Calculated properties

Si2H6 adsorbed on Ru/Si-terminated CsCl-type RuSi(110) precovered with 3.1 PF3 per nm², 0.97 nm² cell
functional: rev-vdW-DF2
remark: an adsorbate has partly split; it may split as it lands
q_Bader(ads): 0.39 e
work function shift upon adsorption: -0.15 eV
highest harmonic vibrational frequency of the adsorbate: 2176 cm⁻¹